First-principles data

## Ga₃AuCu₄La₂ (space group P4̄m2)
DFT (r2SCAN) results
spectral width of the hyperbolic regime: 0.00 eV
average imaginary part of the interband relative permittivity (800–2500 nm): 41

## InCuBa (space group Pnma)
DFT (r2SCAN) results
spectral width of the hyperbolic regime: 0.00 eV
average imaginary part of the interband relative permittivity (800–2500 nm): 37

## Zr₂Y₃CaN₆ (space group C2/m)
DFT (r2SCAN) results
spectral width of the hyperbolic regime: 0.00 eV
average imaginary part of the interband relative permittivity (800–2500 nm): 1.2

## GaIrMg₂ (space group P6₃/mmc)
DFT (r2SCAN) results
spectral width of the hyperbolic regime: 0.00 eV
average imaginary part of the interband relative permittivity (800–2500 nm): 23

## Ga₂Au₂Cu (space group Cmc2₁)
DFT (r2SCAN) results
spectral width of the hyperbolic regime: 0.00 eV
average imaginary part of the interband relative permittivity (800–2500 nm): 56

## AuPt₂Sc₂ (space group P4/mbm)
DFT (r2SCAN) results
spectral width of the hyperbolic regime: 0.00 eV
average imaginary part of the interband relative permittivity (800–2500 nm): 38

## SrCa5Mg4 (space group P4/mmm)
DFT (r2SCAN) results
spectral width of the hyperbolic regime: 0.00 eV
average imaginary part of the interband relative permittivity (800–2500 nm): 13

## Al₇Au₂Ca₃ (space group R3̄m)
DFT (r2SCAN) results
spectral width of the hyperbolic regime: 0.00 eV
average imaginary part of the interband relative permittivity (800–2500 nm): 40